Simulation summary

At the HSE06 on r²SCAN geometries level, a Zn atom (bonded to 4 O; 3.82 Å from the defect) at interstitial H (charge -1; as a hydroxyl; nearest metals Zn at 2.3 Å, Zn at 2.5 Å, Ga at 2.6 Å, Zn at 2.6 Å and Ga at 2.7 Å) in a-InGaZnO4 (remark: such values missed their lab check; a learned potential made the glass; metals trap two of the electrons, and in HSE06 such forms are almost never as stable as charge +1) shows a nuclear quadrupole coupling constant C_Q of ⁶⁷Zn of 22.6 MHz.